| crystal | space group | case | functional | remark | isotropic component of the germanium-73 hyperfine tensor [MHz] | ⁷³Ge axial hyperfine parameter b (defined by A∥ = a + 2b) [MHz] |
|---|---|---|---|---|---|---|
| germanium (Ge) | - | vacancy, at the measured lattice, charge -2, spin 1, about C3v symmetry, nucleus: Ge with 4 Ge at 2.46 to 2.52 Å, 4.44 Å from the atom with the most spin, mean of 3 alike | HSE06 | the ground state is unsure; probably depends on the cell's size; sensitive to the k-mesh; the isotropic part lacks core polarization | -3.49 | -0.53 |
| zinc-blende SiGe | F-43m | vacancy of Ge next to interstitial F, an ordered alloy, charge -2, spin 1/2, about Cs symmetry, nucleus: Ge with 4 Si at 2.40 to 2.43 Å, 4.13 Å from the atom with the most spin, mean of 2 alike | HSE06 | rough, as it's sensitive to the k-mesh; the isotropic part lacks core polarization | -10.8 | -1.51 |
| rutile GeO2 | P42/mnm | F on O's site next to a vacancy of Ge, charge -2, spin 1/2, about Cs symmetry, nucleus: Ge with 6 O at 1.86 to 1.91 Å, 1.91 Å from the atom with the most spin | r2SCAN on HSE06 geometries | the isotropic part lacks core polarization | 11.1 | 0.29 |